Simulation summary

tetragonal NiCoLaAs2 in No. 119, -2% uniaxial strain along [001] by GGA-PBEsol (remark: without LO-TO splitting) -> highest phonon wavenumber at q = 0 (without LO–TO splitting) 254 cm^-1
monoclinic CuCsF5 in No. 12, on the lattice of CsAgF5 by vdW-DF (remark: doubtful) -> N(E) within ~0.2 eV of E_F 1.271 states/eV per atom
trigonal In4P2NSb in No. 156 by PET-OMat-S (machine-learned potential) -> compression modulus 54 GPa
orthorhombic Mo3Co in No. 71, +0.5% uniaxial strain along [001] by EAM (force field) (remark: without LO-TO splitting) -> highest phonon wavenumber at q = 0 (without LO–TO splitting) 267 cm^-1